Calculated properties

- AlGa4NP4 in P1: DFT-HSE06 unit-cell parameter a 5.256 Å, lattice constant b 6.419 Å, c-axis length 6.428 Å, calculated density 4.078 g/cm³, mean NN distance 2.154 Å, shortest P–neighbor distance in the first coordination shell 2.337 Å
- rhombohedral KClF₆ in R3̄m: BLYP+D3 ΔEf -1.56 eV atom⁻¹
- orthorhombic GdScCu₄ in Pmma: DFT-PBEsol magnetization M 1.19 Bohr magnetons per atom
- VSeS in Pm, spins alternating (010) planes: rev-vdW-DF2 DOS near EF (about ±0.4 eV) 0.700 states/eV per atom, maximum atom-resolved spin moment 0.004 μB, energy difference E − EFM (reference initialized as FM) 3.44 meV per V atom
- MgCoAgIn in P-42m: DFT-r2SCAN magnetization M 0.37 Bohr magnetons per atom
- hexagonal Sc₃TiN₂ in P6₃/mmc, P = 6 GPa: DFT (LDA) DOS near EF (about ±0.4 eV) 0.731 states/eV per atom
- BaRuN3 in Cmcm: MACE-MPA-0 (machine-learned potential) ΔEf -0.27 eV atom⁻¹
- orthorhombic CaZnO₂ in Pmmn: DFT-r2SCAN (remark: doubtful) direction-averaged hole mass mh (harmonic mean) 0.890 mₑ
- rhombohedral Cd₂GaBiO₆ in R3: r2SCAN0 theoretical direct band gap 2.508 eV
- tetragonal Ti₂SiGeO₈ in I4̄m2: DFT-HSE06 electron band mass 3.03 mₑ
- rhombohedral TiTa₂MoO₆ in R3: DFT-PBEsol reflectivity at 589 nm 43.36 %, optical constant n at 589 nm 2.968, k (589 nm) 2.283, optical constant n at 193 nm 2.149, k (193 nm) 0.964
- cubic Lu₂SbTe in Fd3̄m: DFT-PBEsol calculated density 9.264 g/cm³, mean NN distance 2.974 Å, unit-cell parameter a 11.98 Å, average distance from the Lu site to its 6 nearest neighbors 2.995 Å
- tetragonal Hg₂SiSe₄ in I4̄2m: MACE-MPA-0 (machine-learned potential) ΔEf -0.31 eV atom⁻¹
- cubic Ni₂SiGe in Fm3̄m: DFT-r2SCAN theoretical bandgap 0.00 eV
- tetragonal Lu₄ScTl₅ in P4/mmm: DFT-PBEsol DOS near EF (about ±0.2 eV) 0.850 states/eV per atom
- BaSrIn4O8 in Pm: LMBJ theoretical bandgap 4.15 eV
- monoclinic CCl₃F₃Pb in C2/m: r2SCAN+rVV10+SOC electron band mass 1.66 mₑ
- orthorhombic AgPS in Pnma, P = 0.5 GPa: DFT-PBEsol DOS near EF (about ±0.4 eV) 0.069 states/eV per atom
- monoclinic Rh₁₀TiGe₅ in Pm: DFT-PBEsol cell volume per atom 13.8 Å3/atom
- triclinic Ag₂B₂S₃Se in P1, P1 configuration, 40% heteroatomic pairs: optB88-vdW (remark: doubtful: it includes the strain energy of another functional's geometry) ΔEf -0.34 eV atom⁻¹
- tetragonal NbAs in I4₁md: DFT-r2SCAN lowest ω_opt(Γ) (< 0 if imaginary) 148.7 cm^-1
- orthorhombic Cs₂RbTaS₂Se₂ in Cmm2: PET-OMat-S (machine-learned potential) cell volume per atom 39.4 Å3/atom
- Co2Cu3Al3 in Pmmm: DFT-r2SCAN DOS near EF (about ±0.2 eV) 0.403 states/eV per atom, electron spin polarization in an energy window around EF -18.83 %, maximum atom-resolved spin moment 1.107 μB
- tetragonal CdAs₂ in I4₁22, +1.6% equibiaxial strain in (100), other strain components zero: GLLB-SC (remark: doubtful) direction-averaged hole mass mh (harmonic mean) 0.835 mₑ [observed: unstrained CdAs2 (tetragonal, I4122): hole mass 0.346 m_e (single crystal, transverse, cyclotron resonance)]
- trigonal PbGeSi in P3̄m1: MS2 (remark: doubtful: it includes the strain energy of another functional's geometry) ΔEf 0.24 eV atom⁻¹
- tetragonal LaNiAs₂ in P4/nmm: DFT-HSE06 (remark: doubtful: it includes the strain energy of another functional's geometry) ΔEf -1.01 eV atom⁻¹
- tetragonal Ti₃Ru₅Al₂ in P4/mmm: DFT-PBEsol ΔEf -0.74 eV atom⁻¹
- trigonal SnPbMg₂Se₂Te₂ in P3m1: TASK direction-averaged hole mass mh (harmonic mean) 0.649 mₑ, median of the optical transition energies 4.955 eV
- monoclinic As₄Se₂S₃ in C2/c, [100] axis strained uniaxially by -1.2%: HSE06+D3(BJ) electron band mass 0.51 mₑ
- rhombohedral Cd₂Hf₇O₁₆ in R3̄: DFT-PBEsol ΔEf -3.22 eV atom⁻¹
- rhombohedral AgPO₃ in R3̄, cell parameters taken from AgVO₃: DFT (LDA) theoretical bandgap 0.38 eV
- cubic Ag₃TlHfS₄ in P4̄3m: BEEF-vdW bulk modulus 28 GPa